| formula | space group | system | functional | density of electronic states g(E) within roughly 0.2 eV on either side of the Fermi level [states/eV per atom] |
|---|---|---|---|---|
| Ir1 Pt1 | P4/nmm, #129 | (100) facet, 5.5 Å film | HSE06 | 0.725 |